DFT results

r2SCAN gives GeSi<sub>3</sub> [No. 156] a unit cell dimension a of 3.868 Å and a c lattice constant of 6.394 Å.
PBEsol predicts that monoclinic GaAlO<sub>3</sub> has a unit cell dimension a of 12.02 Å, a b lattice parameter of 2.963 Å, a c lattice constant of 5.728 Å, a calculated density of 4.859 g/cm3, an average nearest-neighbour interatomic distance of 1.847 Å and a β (conventional cell) of 104.2 deg.